| Formula | Case | Method | Remark | Result |
|---|---|---|---|---|
| Cl substituting for Al at the metastable form of the coincidence interface of IrAl(110) with O-terminated α-quartz SiO2(0001) | 1.27 nm² of interface per solute atom, surface cell ratio 10:6, relative rotation 0°, residual SiO₂ strain 1.4% / -0.6% | RPBE | not checked against measurements; an idealized interface, with no sites tried inside the SiO2; the partner has distorted; the clean interface may be only metastable; the solute relaxes over 1 Å off that site | minimum segregation energy over all sites, relative to a substitutional site in bulk IrAl (negative if bound) -3.34 eV |
| cyclo[CCH(O)CH₂CH₂CCHCH₂CH₂]* + O* → cyclo[CCH(O)CH₂CH₂CCHCH₂CH]* + OH* on Ru(0001) | - | r2SCAN+rVV10//rev-vdW-DF2 | the same calculation in rev-vdW-DF2 missed its lab check | E_a relative to separately adsorbed reactants 1.41 eV |
| freestanding (001)-oriented monoclinic ZrO₂ (P21/c) thin film with a thickness of 6 cation layers | zero adsorbate coverage | HSE06 on r2SCAN+rVV10 geometries | this method missed its lab check; the k-mesh can miss a band edge | ionization energy from the bulk VBM averaged over both surfaces 8.33 eV |
| RuHCl(CO)₃ surface species on a RuAl(100) slab with aluminum termination | - | rev-vdW-DF2 | this method missed its lab check; some starts fell apart, so it may be short-lived | formation energy E_f with respect to solid ruthenium and gaseous CH₄, H₂O, HCl and H₂ 2.63 eV |